{"compound": "Fr2TiH6", "space_group": "P-3m1", "method": "PBEsol", "hole mass (harmonic mean over directions) [m_e]": 0.704, "shear modulus (Hill average) [GPa]": 8.90, "Young's modulus (Hill average) [GPa]": 22.02, "elastic constant C11 [GPa]": 33.47, "elastic constant C12 [GPa]": 11.54}